[transition-state theory on optB88-vdW//r2SCAN+rVV10 (no better than guessing on published processes)] bare Co(0001) versus amorphous SiO2 with 4.1 OH per nm², initial uptake of (1-ethyl-1,4-cyclohexadiene)(ethylbenzene)ruthenium with no inhibitor, precursor at 10 Pa (remark: r2SCAN+rVV10 missed its lab check on sticking probabilities; first steps on ideal surfaces, not a film's selectivity; one patch of a glass that a learned potential made; the reference surface relaxed to a lower form; the slab has a lower form; this approach missed its lab check on selectivity; uptake on Co(0001) may be too high; uptake on SiO2 is rough): log10 uptake rate on Co(0001) minus log10 uptake rate on SiO₂ at 150 °C = 0.9